Crystal; Space group; Case; Functional; Longest center-to-vertex distance in the I coordination polyhedron [Å]; ΔV/V [%]
InI; Cmcm; P = 3 GPa; PBEsol; 3.280; -9.959